Task: estimate the PBE result for NaMgHBr2 (Pmmm) (external pressure of 5 GPa).
Answer: cell volume per atom 19.1 A^3/atom